Computed values

Pd2AuAgLi2O4 (Pmm2, orthorhombic) / PW91 / hole effective mass m_h* harmonically averaged over directions: 0.493 m_0
SiGe3O8 (C2, monoclinic), +2% strain along the [010] axis, no transverse cell relaxation / PBE / hole effective mass m_h* harmonically averaged over directions: 2.708 m_0
GeSi4 (R3m), +3% uniaxial strain along [0001], other dimensions held / GFN1-xTB (tight binding) / hole effective mass m_h* harmonically averaged over directions: 0.276 m_0 / strain energy: 9.188 meV/atom / longitudinal stress in uniaxial tension (+) or compression (−): 4.228 GPa
Ga2SeS (P63mc, hexagonal), uniaxial strain ∥ [1-100]: -2% / PBE+D3 / hole effective mass m_h* harmonically averaged over directions: 0.326 m_0 / strain energy: 2.595 meV/atom / longitudinal stress in uniaxial tension (+) or compression (−): -1.730 GPa
AlGaSc2O6 (R3, rhombohedral), (0001) in-plane biaxial strain of -1.5% / PBEsol (remark: doubtful) / hole effective mass m_h* harmonically averaged over directions: 1.711 m_0
KCsHCl (P4mm, tetragonal), +2.4% strain along the [001] axis, no transverse cell relaxation / optB88-vdW / hole effective mass m_h* harmonically averaged over directions: 1.347 m_0 / strain energy: 1.589 meV/atom / longitudinal stress in uniaxial tension (+) or compression (−): 0.621 GPa
Cu2ClI (P3m1, trigonal) / rSCAN / hole effective mass m_h* harmonically averaged over directions: 0.602 m_0
Rb2O (R-3m) / r2SCAN (remark: doubtful) / hole effective mass m_h* harmonically averaged over directions: 4.821 m_0
GaScO3 (R32, rhombohedral) / PBEsol (remark: doubtful) / hole effective mass m_h* harmonically averaged over directions: 1.406 m_0
Mo2K3O7I (P63/mmc, hexagonal), with the lattice vectors of K3Mo2O7Br / TPSS / hole effective mass m_h* harmonically averaged over directions: 5.160 m_0
PbCsBr2I (Pmmm, orthorhombic) / PBE / hole effective mass m_h* harmonically averaged over directions: 0.816 m_0
ScNbO4 (P-4m2) / r2SCAN / hole effective mass m_h* harmonically averaged over directions: 1.323 m_0
GaScYN3 (P3m1, trigonal) / r2SCAN / hole effective mass m_h* harmonically averaged over directions: 0.658 m_0 / modulus of rigidity (Hill average): 82.45 GPa / Hill-averaged Young's modulus: 217.0 GPa / C11: 354.9 GPa / C12: 141.0 GPa
Cd6S3Se2Te (Cm, monoclinic), uniaxial strain ∥ [001]: -1% / PBE+D4 / hole effective mass m_h* harmonically averaged over directions: 0.256 m_0
GeSi3O8 (C2/m, monoclinic), (100) in-plane biaxial strain of +2% / r2SCAN / hole effective mass m_h* harmonically averaged over directions: 1.296 m_0 / strain energy: 11.72 meV/atom / average in-plane stress (tensile positive): 11.41 GPa
Ti2HfSiO8 (Pmmm, orthorhombic) / PBEsol / hole effective mass m_h* harmonically averaged over directions: 2.312 m_0